According to HSE06@PBE, Cd8S7Se (P3m1) has a calculated bandgap energy of 1.63 eV.
According to revPBE, tetragonal LaSi2TaO8 (I-4m2, no. 119) (remark: doubtful) has a hole effective mass m_h* harmonically averaged over directions of 1.574 m_e.
According to HSEsol, tetragonal SnTiSr2O6 (P4/mmm, no. 123) has a calculated lowest direct bandgap of 3.804 eV.
According to PBE, tetragonal GeCO4 (P4/nbm, no. 125) has a density of 5.175 g/cm³, a mean NN distance of 1.540 angstrom, a unit cell dimension a of 4.914 angstrom, a unit-cell edge length c of 3.949 angstrom and a mean Ge-site bond distance (CN = 8) of 2.139 angstrom.